Computed values

With HSE06, we obtain for a neutral V vacancy in V3P in Pm-3n (32-atom cell) (remark: doubtful: the average over energy may be far from the value at the Fermi level itself, and can even change the other way) a density of states within about 0.4 eV of the Fermi level of 0.413 states/eV per atom.
With r²SCAN, we obtain for As substituting for Ru in L12 NbRu3 in Pm-3m (1 in 24) a density of states within about 0.4 eV of the Fermi level of 0.941 states/eV per atom.
With r²SCAN, we obtain for a neutral Al vacancy in Y4AlSe2 in P21/m (28-atom cell) a density of states within about 0.4 eV of the Fermi level of 0.700 states/eV per atom.
With PBEsol, we obtain for Nb2MoCu in P4/mmm a density of states within about 0.4 eV of the Fermi level of 0.749 states/eV per atom.
With r²SCAN, we obtain for Co₃Ti₂Sc in P4/mmm a density of states within about 0.4 eV of the Fermi level of 0.441 states/eV per atom, a spin polarisation near the Fermi level of 65.22 % and a largest spin moment on one atom of 1.311 μB.
With r²SCAN, we obtain for CuPd₃SrB in P6/mmm a density of states within about 0.4 eV of the Fermi level of 0.282 states/eV per atom.
With PBEsol, we obtain for tantalum-site niobium (site 1 of 2) in MoTa₂Si₂C₅ in P3m1 (25% Nb doping) a density of states within about 0.4 eV of the Fermi level of 0.444 states/eV per atom.
With r²SCAN, we obtain for Pt₅MoV₄ in P4/mmm a density of states within about 0.4 eV of the Fermi level of 0.743 states/eV per atom.
Calculations on PtCaAs in P6̄m2 with LDA yield a density of states within about 0.4 eV of the Fermi level of 0.429 states/eV per atom.
Calculations on Co₃N in P6₃22 with optB88-vdW yield a density of states within about 0.4 eV of the Fermi level of 1.327 states/eV per atom, a spin polarisation near the Fermi level of -43.94 % and a largest spin moment on one atom of 0.842 μB.
Calculations on iron-site zinc in L10 PtFe (12.5% Zn doping) with LDA yield a density of states within about 0.4 eV of the Fermi level of 0.882 states/eV per atom, a spin polarisation near the Fermi level of -43.05 %, a net spin moment of the cell of 22.79 μB and a largest spin moment on one atom of 2.885 μB.
Calculations on zinc-site cadmium in ZnAgSc₄ in P4/mmm (1 of 4 replaced) with LDA yield a density of states within about 0.4 eV of the Fermi level of 1.428 states/eV per atom.
Calculations on rhodium-site copper in RhZrAs in Pnma (12.5% Cu doping) with r²SCAN yield a density of states within about 0.4 eV of the Fermi level of 0.378 states/eV per atom.
Calculations on germanium-site aluminum (site 1 of 11) in SnGe₁₁ in Pm (1 of 44 replaced) with GFN1-xTB (tight binding) yield a density of states within about 0.4 eV of the Fermi level of 0.136 states/eV per atom.
With BLYP, we obtain for Al₄Ta₂Zr in I4/mmm a density of states within about 0.4 eV of the Fermi level of 0.437 states/eV per atom.
Calculations on ytterbium-site scandium in antiperovskite PbYb₃O (4.17% Sc doping) with optB86b-vdW (remark: doubtful) yield a density of states within about 0.4 eV of the Fermi level of 0.139 states/eV per atom.
Calculations on neutral oxygen in an interstitial position in RuLa in P6₃/mmc (supercell of 32 atoms) with HSE03 (remark: doubtful) yield a density of states within about 0.4 eV of the Fermi level of 0.401 states/eV per atom.
Calculations on arsenic-site tin in SbAs₂Se₆ in C2/c (1 of 8 replaced) with LDA yield a density of states within about 0.4 eV of the Fermi level of 0.284 states/eV per atom.
With BEEF-vdW, we obtain for Ge substituting for Si (site 2 of 3) in La2Pt3NiSi4 in C222 (1 in 12) a density of states within about 0.4 eV of the Fermi level of 0.555 states/eV per atom.
Calculations on Pd3Tl2S2 in R-3m with r²SCAN yield a density of states within about 0.4 eV of the Fermi level of 0.509 states/eV per atom.
Calculations on SnIrSe₄ in C2/m with r²SCAN+D3(BJ)-ATM yield a density of states within about 0.4 eV of the Fermi level of 0.585 states/eV per atom.
Calculations on niobium-site nickel in 1T-NbS₂ in P3̄m1 (1 of 9 replaced) with r²SCAN+rVV10 yield a density of states within about 0.4 eV of the Fermi level of 0.488 states/eV per atom.
With SOGGA11, we obtain for a neutral vacant tantalum site in NbTaHf₂C₄ in R3̄m (supercell of 32 atoms) (remark: doubtful: the average over energy may be far from the value at the Fermi level itself, and can even change the other way) a density of states within about 0.4 eV of the Fermi level of 0.292 states/eV per atom.
With vdW-DF2, we obtain for oxygen-site selenium in Zr₃O in P6₃22 (1 of 6 replaced) a density of states within about 0.4 eV of the Fermi level of 0.783 states/eV per atom.